Simulation summary

formula & space group & case & experimental value & theory & remark & result \\
\hline
PtCu & P4mm & - & PtCu (hongshiite, R-3m): density = 15.75 g/cm³ & DFT-LDA & - & lattice parameter a 2.725 Å; c 10.47 Å; mass density 16.58 g/cm3; mean NN distance 2.545 Å; shortest Cu–neighbor distance in the first coordination shell 2.440 Å; longest Cu–X distance (X = first-shell neighbor) 2.725 Å \\
14H-SiC & P3m1 & +1.6% biaxial strain in the (0001) plane, other dimensions held & unstrained SiC (3C, F-43m): smallest direct gap = 6.0 eV (298 K) & GFN1-xTB (tight binding) & - & theoretical direct gap E_g,dir 2.870 eV \\
alpha-caesium lead iodide & Pm-3m & - & - & GW (G0W0 from LDA) & - & theoretical direct gap E_g,dir 2.010 eV \\
Cd2BeS2Se & Imm2 & - & - & DFT (PBE) & - & electron effective mass 0.16 m0 \\
ordered AlP0.5Sb0.5 & R3m & +1.6% (0001) biaxial strain & - & PET-MAD-S 1.6 (machine-learned potential) & - & average volume per atom 25 A^3/atom \\
ordered Sc0.75Al0.25N & C2/m & -2.4% (001) biaxial strain & - & DFT-LDA & - & average volume per atom 10 A^3/atom \\
C7Si3 & R3m & - & - & DFT (PBEsol) & - & E_form 0.3 eV/atom \\
InLiO & Pmmm & pressurized to 15 GPa & - & DFT (PBEsol) & - & average volume per atom 11 A^3/atom \\
CrAl9Sn3Si5 & P-62m & - & - & DFT (PBE) & - & average volume per atom 18 A^3/atom \\
Ti5CoSb2 & I4/mcm & +3% (100) biaxial strain & - & PET-OMAD-S (machine-learned potential) & - & average volume per atom 17 A^3/atom \\
ordered SnS1.25Te0.5Se0.25 & - & 2D slab & - & DFT (PBE) & - & lattice parameter a 3.815 Å; cell length b 13.25 Å; mean NN distance 2.672 Å; height difference Δz between the highest and lowest atoms 3.588 Å \\
FePtNi6 & Pmm2 & - & - & TPSS & doubtful: it includes the strain energy of another functional's geometry & E_form 0.0 eV/atom \\